amorphous InGaZnO4 cooled from the melt at 3 K/ps, O atom (bonded to 2 In and 2 Ga; 2.61 Å from the defect) at an O vacancy (charge 0; the missing O was bonded to 1 In and 2 Ga; nearest metals Ga at 1.7 Å, In at 1.9 Å, Ga at 2.4 Å, In at 3.3 Å and Ga at 3.4 Å)
functional: r2SCAN
remark: not checked against measurements; a learned potential made the glass; with the core hole its sign may differ
initial-state O 1s binding-energy shift (relative to its element's mean in the defect-free film): 0.78 eV
initial-state O 1s binding-energy shift (relative to the same atom without the defect): 0.36 eV